Neutral antisite Si on the Al sublattice (Si_Al) (8-fold site) in Fe2AlSi (space group #221) (32-atom cell) was studied in PBEsol+DMFT, where its largest lasting moment of a d shell in the paramagnet equals 0.213 μB and its largest instantaneous moment of a d shell equals 1.595 μB.
Within PBEsol+DMFT, HfPtNiZn (space group F-43m) is found to have a largest lasting moment of a d shell in the paramagnet of 0.102 μB and a largest instantaneous moment of a d shell of 0.997 μB.
A Ge substitutional on Ga (Ge_Ga) in Heusler FeCo2Ga (1 in 8) was studied in PBEsol+DMFT, where its largest lasting moment of a d shell in the paramagnet equals 2.595 μB and its largest instantaneous moment of a d shell equals 2.796 μB.
TiAu2Cu (space group P4/mmm) was studied in PBEsol+DMFT, where its largest lasting moment of a d shell in the paramagnet equals 0.461 μB and its largest instantaneous moment of a d shell equals 1.681 μB.
the (10-10) MoCo5 surface (space group #189) (3.8 Å film) was studied in PBEsol+DMFT, where its largest lasting moment of a d shell in the paramagnet equals 1.156 μB, its largest instantaneous moment of a d shell equals 1.839 μB and its mass enhancement of the quasiparticles equals 3.248.
An Ag substitutional on Cu (Ag_Cu) (4-fold site) in Cu3InO6 (space group #65) (1 in 9) was studied in PBEsol+DMFT, where its largest lasting moment of a d shell in the paramagnet equals 0.427 μB and its largest instantaneous moment of a d shell equals 1.013 μB.
Within PBEsol+DMFT, a Fe substitutional on Cr (Fe_Cr) (site 2 of 3) in Cr5B6 (space group #65) (1 in 20) is found to have a largest lasting moment of a d shell in the paramagnet of 0.968 μB and a largest instantaneous moment of a d shell of 1.910 μB.
A Ga substitutional on Co (Ga_Co) (site 1 of 2) in Co3Se4O10Cl2 (space group #12) (1 in 6) was studied in PBEsol+DMFT, where its largest lasting moment of a d shell in the paramagnet equals 2.887 μB and its largest instantaneous moment of a d shell equals 2.909 μB.
A N substitutional on O (N_O) (4-fold site) in RbCrS2O8 (space group #147) (1 in 24) was studied in PBEsol+DMFT, where its largest lasting moment of a d shell in the paramagnet equals 2.943 μB and its largest instantaneous moment of a d shell equals 3.087 μB.
Within PBEsol+DMFT, Co2GaGe (space group #225) is found to have a largest lasting moment of a d shell in the paramagnet of 0.351 μB and a largest instantaneous moment of a d shell of 1.374 μB.
MnCu2Zn6 (space group #12) was studied in PBEsol+DMFT (remark: not the ground state), where its largest lasting moment of a d shell in the paramagnet equals 3.079 μB and its largest instantaneous moment of a d shell equals 3.272 μB.
the (10-10) CaIr2RhAl4 surface (space group #166) (4.9 Å film) was studied in PBEsol+DMFT, where its largest lasting moment of a d shell in the paramagnet equals 0.043 μB, its largest instantaneous moment of a d shell equals 1.096 μB and its mass enhancement of the quasiparticles equals 1.010.
Within PBEsol+DMFT, a Cr substitutional on Mn (Cr_Mn) in SrMn2F6 (space group #12) (1 in 8) (remark: not the ground state) is found to have a largest lasting moment of a d shell in the paramagnet of 4.920 μB and a largest instantaneous moment of a d shell of 4.928 μB.
LiRuO3 (space group #11) was studied in PBEsol+DMFT, where its largest lasting moment of a d shell in the paramagnet equals 0.606 μB, its largest instantaneous moment of a d shell equals 1.761 μB and its mass enhancement of the quasiparticles equals 1.653.
Within PBEsol+DMFT, ZnCr2Te4 (space group #227) is found to have a largest lasting moment of a d shell in the paramagnet of 3.403 μB and a largest instantaneous moment of a d shell of 3.606 μB.
W substituting for V (site 2 of 4) in V3S5 (space group P-1) (1 in 12) was studied in PBEsol+DMFT, where its largest lasting moment of a d shell in the paramagnet equals 1.928 μB and its largest instantaneous moment of a d shell equals 2.398 μB.
Within PBEsol+DMFT, α-TiAu is found to have a largest lasting moment of a d shell in the paramagnet of 0.104 μB and a largest instantaneous moment of a d shell of 1.658 μB.
Within PBEsol+DMFT, Ca2CoWO6 (space group #14) is found to have a largest lasting moment of a d shell in the paramagnet of 2.832 μB and a largest instantaneous moment of a d shell of 2.868 μB.
the (11-20) MnPdS2 surface (space group #166) (7.8 Å film) was studied in PBEsol+DMFT, where its largest lasting moment of a d shell in the paramagnet equals 3.928 μB and its largest instantaneous moment of a d shell equals 4.047 μB.
Within PBEsol+DMFT, ScIrCoIn (space group #216) is found to have a largest lasting moment of a d shell in the paramagnet of 0.311 μB, a largest instantaneous moment of a d shell of 1.462 μB and a mass enhancement of the quasiparticles of 1.610.
Within PBEsol+DMFT, Ba3NbFe2O9 (space group P-3m1) is found to have a largest lasting moment of a d shell in the paramagnet of 4.276 μB and a largest instantaneous moment of a d shell of 4.367 μB.
Within PBEsol+DMFT, an Ir substitutional on Co (Ir_Co) in Heusler VCo2Ga (12.5% Ir) is found to have a largest lasting moment of a d shell in the paramagnet of 0.779 μB and a largest instantaneous moment of a d shell of 1.836 μB.
Y2Co2IrRh (space group #12) was studied in PBEsol+DMFT (remark: not the ground state), where its largest lasting moment of a d shell in the paramagnet equals 0.442 μB, its largest instantaneous moment of a d shell equals 1.534 μB and its mass enhancement of the quasiparticles equals 1.564.
Within PBEsol+DMFT, Sr2TiRuO6 (space group #123) is found to have a largest lasting moment of a d shell in the paramagnet of 1.111 μB, a largest instantaneous moment of a d shell of 1.809 μB and a mass enhancement of the quasiparticles of 2.506.